DFT results

Mg2Cu2SnSb [P-4m2] by LDA -> density of states within about 0.4 eV of the Fermi level 0.247 states/eV per atom, energy of mixing from MgCuSn and MgCuSb in the F-43m structure -6.164 meV/atom
AuAg2In [F222] by HISS (remark: doubtful: it relaxed to a cell whose proportions differ from the given one's by over 8%) -> density of states within about 0.4 eV of the Fermi level 0.242 states/eV per atom